r2SCAN+rVV10 gives anatase TiO2 with 1 In for Ti and 1 interstitial H in 16 formula units (lowest arrangement found, stress-free) (remark: this method missed its lab check; the rutile cell can't hold a distortion that may lower it; these methods wrongly put other TiO2 phases below rutile) a total energy referenced to the rutile polymorph of 22.0 meV per formula unit.
HSE06 on r2SCAN+rVV10 geometries predicts that α-PbO2-type TiO2 with 4 V for Ti and 1 Ti vacancy in 12 formula units (lowest arrangement found, stress-free) (remark: the same calculation in r2SCAN+rVV10 missed its lab check; these methods wrongly put other TiO2 phases below rutile; the α-PbO2-type cell's phonons weren't tested) has a total energy referenced to the rutile polymorph of 2.9 meV per formula unit.
DFT-PBEsol predicts that α-PbO2-type TiO2 with 1 Y for Ti and 1 Cl for O in 16 formula units (lowest arrangement found, stress-free) (remark: the same calculation in r2SCAN+rVV10 missed its lab check; the rutile cell can't hold a distortion that may lower it; the α-PbO2-type cell is partly reconstructed; these methods wrongly put other TiO2 phases below rutile; the α-PbO2-type cell's phonons weren't tested) has a total energy referenced to the rutile polymorph of -17.3 meV per formula unit.
HSE06 on r2SCAN+rVV10 geometries gives α-PbO2-type TiO2 with 1 Zn for Ti and 1 W for Ti in 16 formula units (lowest arrangement found, stress-free) (remark: the same calculation in r2SCAN+rVV10 missed its lab check; these methods wrongly put other TiO2 phases below rutile; the α-PbO2-type cell's phonons weren't tested) a total energy referenced to the rutile polymorph of 2.0 meV per formula unit.